With r²SCAN+U, we obtain for Ti21W2O48 (space group No. 25) a volume of 10.7 Å³/atom.
With DFT-r2SCAN, we obtain for Ti34N41 (space group Amm2) an energy of formation of -1.73 eV/atom.
Calculations on the La2Y5Hf6N15 (110) surface (space group No. 8) with DFT-r2SCAN yield a surface energy of 1.78 J/m2.
With r²SCAN+D4, we obtain for graphite (C) (space group No. 194) a bulk modulus of 162 GPa. In experiments on it, the bulk modulus is 36 GPa (graphite).